Crystal & Symmetry & System & Method & Remark & Result \\
\hline
AlGaSe$_3$ & R3m & - & DFT-HSE06 & - & computed energy band gap 2.21 eV \\
KTi4Ta14Re16Bi4 & P4/mmm & - & DFT-r2SCAN & - & magnetization M 0.00 μB per atom \\
IrBaAs$_2$ & P2$_1$/m & (100) facet & DFT-r2SCAN & - & E$_{vac}$ − E$_F$ 3.34 eV \\
Ga$_{24}$Pt$_9$La$_4$ & C2/m & - & DFT-r2SCAN & - & computed energy band gap 0.00 eV \\
Ta4Pt4In3Ga & P-43m & (100) surface & r²SCAN+rVV10 & may be polar & surface energy σ 2.44 J/m² \\
Ta$_2$Zr & I4/mmm & - & DFT-PBEsol & - & calculated density 13.10 g/cm3; energy relative to the most stable decomposition products 46 meV per atom; DOS at E$_F$ 1.37 per eV per atom \\
LiNaSiB$_3$ & R$\bar{3}$m & - & DFT-r2SCAN & - & compression modulus 55 GPa \\
Na3O(N3) & P4/mbm & (001) surface & r²SCAN+rVV10 & - & surface energy σ 0.39 J/m² \\